DFT results

At the r2SCAN+rVV10 level, HfO2:Ba (Pca2₁, 3.12% cation-site substitution, 1.56% of O sites vacant for charge balance) (clamped to the polar phase's (111) plane at -3% biaxial strain, in its own lowest orientation, one quasi-random Hf31BaO63 cell) shows an ECN of Ba of 6.8, an average bond length of Ba of 2.562 Å, an ECN of Hf of 6.6, an average bond length of Hf of 2.107 Å, an ECN of O of 3.3 and an average bond length of O of 2.107 Å.